Simulation summary

compound & space group & system & theory & remark & substitution energy [eV] \\
\hline
Pt$_{7}$Cu & Fm$\bar{3}$m, #225 & Pd$_{\mathrm{Pt}}$ defect (next to 12 Pt), 1 in every 28 substituted & PBEsol & - & 0.0 \\
Ba$_{5}$La$_{3}$S$_{8}$ & R$\bar{3}$m, #166 & Cl$_{\mathrm{S}}$ defect (next to 4 Ba and 2 La), 1 in every 16 substituted & SevenNet-l3i5 (machine-learned potential) & - & 0.7 \\
Sr$_{2}$AgGeSi$_{2}$ & Fmmm, #69 & Ga$_{\mathrm{Si}}$ defect, 1 in every 8 substituted & PET-OMAD-S (machine-learned potential) & - & 0.1 \\
L12 TiPt$_{3}$ & - & W$_{\mathrm{Ti}}$ defect, 1 in every 8 substituted & AM05 & doubtful: it includes the strain energy of another functional's geometry & 3.4 \\